DFT results

an extra F atom in amorphous Ta75Si25, mean over cells, without zero-point energy | PBEsol on rescaled r2SCAN geometries (remark: not checked against measurements; for H in metallic glasses such barriers are mostly above the measured ones; a learned potential made the glass) | activation energy of permeation (per atom, from F2 gas): -0.67 eV
an extra Ar atom in amorphous Ta36Si14N50, mean over cells, without zero-point energy | DFT-r2SCAN (remark: not checked against measurements; one hop may have a higher saddle; the chain of hops may not join up in DFT; leaves out a cell with no converged saddle; for H in metallic glasses such barriers are mostly above the measured ones; a learned potential made the glass) | activation energy of permeation (per atom, from Ar gas): 8.04 eV
one additional S atom incorporated in an amorphous Ta<sub>2</sub>N matrix, mean over sampled cells, zero-point vibrations neglected | RPBE on rescaled r2SCAN geometries (remark: not checked against measurements; an unconverged hop may be higher; for H in metallic glasses such barriers are mostly above the measured ones; a learned potential made the glass) | activation energy of permeation (per atom, from triplet S2 gas): 1.24 eV
an extra N atom in amorphous W2C, in one cell, at the highest saddle of the easiest endless path, with nearby atoms C 1.84, W 2.05, W 2.07, W 2.11, W 2.13, W 2.59 Å away, without zero-point energy | DFT-r2SCAN (remark: not checked against measurements; for H in metallic glasses such barriers are mostly above the measured ones; a learned potential made the glass) | activation energy of permeation (per atom, from N2 gas): 1.49 eV | activation energy of diffusion: 2.78 eV
an extra C atom in amorphous MoN, mean over cells, without zero-point energy | PBEsol on rescaled r2SCAN geometries (remark: not checked against measurements; the glass itself settled at a saddle, which makes this unsure; leaves out a cell with no converged saddle; for H in metallic glasses such barriers are mostly above the measured ones; a learned potential made the glass) | activation energy of permeation (per atom, from diamond): 2.97 eV
one additional O atom incorporated in an amorphous Pd<sub>80</sub>Si<sub>20</sub> matrix, mean over sampled cells, zero-point vibrations neglected | RPBE on rescaled r2SCAN geometries (remark: not checked against measurements; for H in metallic glasses such barriers are mostly above the measured ones; a learned potential made the glass) | activation energy of permeation (per atom, from triplet O2 gas): 0.92 eV | activation energy of diffusion: 1.31 eV
one additional Br atom incorporated in an amorphous TiSi matrix, in one cell, at the highest saddle of the easiest endless path, with nearby atoms Ti 2.40, Ti 2.42, Ti 2.47, Ti 2.68, Ti 3.00 Å away, without zero-point energy | PBEsol on rescaled r2SCAN geometries (remark: not checked against measurements; a saddle's energy may be too low, if the glass itself settled; for H in metallic glasses such barriers are mostly above the measured ones; a learned potential made the glass) | activation energy of permeation (per atom, from Br2 gas): 3.56 eV
an extra S atom in amorphous Ru50Ta50, in one cell, at the highest saddle of the easiest endless path, with nearby atoms Ru 2.15, Ru 2.21, Ta 2.37, Ru 2.38, Ta 2.52, Ta 2.55, Ta 2.71 Å away, without zero-point energy | DFT-r2SCAN (remark: not checked against measurements; the chain of hops may not join up in DFT; for H in metallic glasses such barriers are mostly above the measured ones; a learned potential made the glass) | activation energy of permeation (per atom, from triplet S2 gas): 0.35 eV | activation energy of diffusion: 2.39 eV